Crystal, Symmetry, System, Functional, Remark, Result, measured
FeTe (iron telluride), Cmme, -, r²SCAN+rVV10, -, calculated E_gap 0.46 eV, -
Hg3Mn2Se3, P-3m1, -, r²SCAN+rVV10, -, calculated E_gap 0.00 eV, -
Sr2ScOsO6, P-1, -, r2SCAN, -, mass density 6.59 g/cm³; decomposition energy ΔEd (compound minus competing phases) -100 meV/atom; E_coh 6.07 eV per atom, -
NaScTi2O6, Pmc2_1, -, the RPA on the volume (on PBEsol's orbitals), -, RPA equilibrium volume 10.47 Å³ per atom, -
SrLuMgInSe5, Cmc2_1, -, r²SCAN+rVV10, -, compression modulus 58 GPa, -
BiGeTe3, P-31m, -, r²SCAN+D4, -, ΔHf -0.19 eV per atom, -
LuRhO3, Pnma, -, r2SCAN, -, mass density 9.79 g/cm³; decomposition energy ΔEd (compound minus competing phases) -32 meV/atom; E_coh 6.07 eV per atom, -
NaMnAs, P-62m, -, r2SCAN, -, mass density 4.35 g/cm³; decomposition energy ΔEd (compound minus competing phases) 187 meV/atom; E_coh 2.89 eV per atom, "NaMnAs (Cu2Sb type, P4/nmm): density 4.09 g/cm³ (measured density)"
Rb3K11Br14, Imm2, -, r²SCAN+rVV10, -, ΔHf -1.93 eV per atom, -
CdCO3 (cadmium carbonate), R3m, -, r2SCAN, -, ΔHf -1.36 eV per atom, CdCO3 (R-3c): formation enthalpy -750.6 kJ/mol
CrSnO(BO3), Pnma, -, r2SCAN, -, volume 12.0 Å³ per atom, -
LiIrS2, Pnma, -, r²SCAN+rVV10, -, volume 14.9 Å³ per atom, -
Cs3NiO2(CO3), P-1, -, r²SCAN+U, -, ΔHf -1.62 eV per atom, -
MnPd2F6, Aea2, -, r²SCAN+U, -, largest atom-resolved magnetic moment 4.24 μB; magnetization 0.00 T; energy of the lowest non-ferromagnetic order relative to the ferromagnetic state -71.1 meV per magnetic atom, -
PBrCl4, P-43m, -, r²SCAN+D4, -, net magnetization 0.00 μB/atom, -
Ca6Sn3S10, I-4m2, -, r2SCAN, -, ΔHf -1.68 eV per atom, -
Cr3O8, P-1, "metal: Li, role: cathode, start: crystal", r²SCAN+U, the crystal is unstable, average discharge voltage to a 1.5 V cutoff vs. Li metal 3.29 V, -
U2NiC2, I4/mmm, no spin, r2SCAN, -, ΔHf -0.20 eV per atom, -
CuHf4N3, R-3m, -, r2SCAN, -, net magnetization 0.00 μB/atom, -
Gd2O2Te (gadolinium oxytelluride), I4/mmm, -, PBE, -, mass density 7.85 g/cm³; decomposition energy ΔEd (compound minus competing phases) -121 meV/atom; E_coh 6.13 eV per atom, -
LaAuAl, P-62m, -, r2SCAN, -, volume 23.9 Å³ per atom, -
CsAgSe, P4/nmm, -, HSEsol, -, calculated E_gap 1.56 eV, -
TlCuMn2Te3, Amm2, -, r²SCAN+rVV10, -, spin polarisation of the current along its most favourable direction 0.0 %; maximum altermagnetic splitting ΔE_max 0.00 eV; average altermagnetic spin splitting 0.000 eV; E(lowest non-altermagnetic order) − E(lowest altermagnetic order) -21.4 meV per magnetic atom, -
Lu2MnPd2, Immm, -, r2SCAN, -, volume 20.1 Å³ per atom, -
Nd3Co11B4, P6/mmm, -, r2SCAN, 4f levels left out, calculated E_gap 0.00 eV, -
Mg2SiS4, I-42m, -, HSE06, -, calculated E_gap 4.76 eV, -
RbCuNiF6, F-43m, -, r2SCAN, -, mass density 4.49 g/cm³; E_coh 3.81 eV per atom, -
LaMo2Al4, I4/mmm, -, r2SCAN, -, ΔHf -0.32 eV per atom, -
FeRh4Al3, Im-3m, -, PBE, -, ΔHf -0.85 eV per atom, -
Fe7Rh, Im-3m, -, r2SCAN, -, net magnetization 2.51 μB/atom, -
TiCo2Si2, I4/mmm, -, r2SCAN, -, compression modulus 196 GPa, -
YbCuAl2, R-3m, -, r2SCAN, -, net magnetization 0.00 μB/atom, -